Simulation summary

Formula  Symmetry  Case  Method  Remark  Franck–Condon shift dFC in charge state -3, from the geometry of charge state -2 [eV]
monoclinic hafnium oxide  #14  W on the Hf site, overall spin moment 2 μB when the defect charge is -2, 1 μB when it is -3, metastable arrangement when it is -2  HISS  one charge is never the lowest (negative U); the same atoms are lower as another defect; from an extrapolated curve; such values missed their lab check  3.08